DFT results

- tetragonal CaBi₂O₆ (space group P4₂/mnm): DFT (r2SCAN) bulk modulus B 126 GPa
- rhombohedral GeAs (space group R3m): DFT (r2SCAN) bulk modulus B 27 GPa
- BaRe2O8 (space group P31m): DFT (r2SCAN) bulk modulus B 37 GPa
- Sb4O4BrF3 (space group Pc): r²SCAN+rVV10 bulk modulus B 26 GPa
- Sc3Sb2Te (space group P63/mmc): r²SCAN+rVV10 bulk modulus B 72 GPa
- orthorhombic ScOF (space group Pmn2₁): DFT (r2SCAN) bulk modulus B 158 GPa
- orthorhombic HgZnSe₂ (space group Pna2₁): DFT (r2SCAN) bulk modulus B 57 GPa
- tetragonal BaSrHgSn (space group P4/nmm): DFT (r2SCAN) bulk modulus B 31 GPa
- trigonal Sc₂Mg₃N (space group P3̄m1): DFT (r2SCAN) bulk modulus B 63 GPa
- cubic ScMgIr₂ (space group Fm3̄m): DFT (r2SCAN) bulk modulus B 169 GPa
- orthorhombic FeGa₂(PO₄)₃ (space group Cmcm): r²SCAN+U bulk modulus B 119 GPa
- tetragonal Th₃Ge₂ (space group P4/mbm): DFT (r2SCAN) bulk modulus B 86 GPa
- orthorhombic LiNbN₂ (space group Pnma): DFT (r2SCAN) bulk modulus B 119 GPa
- monoclinic La₂Ni₂O₅ (space group C2/c): r²SCAN+U bulk modulus B 136 GPa
- tetragonal YZr₂N₃ (space group I4/mmm): DFT (r2SCAN) bulk modulus B 222 GPa
- Tl2TeCl6 (space group Fm-3m): r²SCAN+rVV10 bulk modulus B 23 GPa
- tetragonal CoZnInGa (space group P4₂nm): DFT (r2SCAN) bulk modulus B 101 GPa
- monoclinic YScTe₂Se₂ (space group P2₁): DFT (r2SCAN) bulk modulus B 42 GPa
- cubic Mg₃ZnO₄ (space group Pm3̄m): DFT (r2SCAN) bulk modulus B 173 GPa
- ZnSe: r²SCAN+rVV10 bulk modulus B 68 GPa; vs experimental value: bulk modulus = 61.8 GPa
- monoclinic Ca₃Mg₂Al₄Si₄P₂ (space group C2/m): DFT (r2SCAN) bulk modulus B 64 GPa
- cubic Cs₂MgCl₄ (space group Fd3̄m): DFT (r2SCAN) bulk modulus B 18 GPa
- Cd9Ga4Te11 (space group Pmm2): r²SCAN+rVV10 bulk modulus B 42 GPa
- rhombohedral ZnHfF₆ (space group R3̄): DFT (r2SCAN) bulk modulus B 13 GPa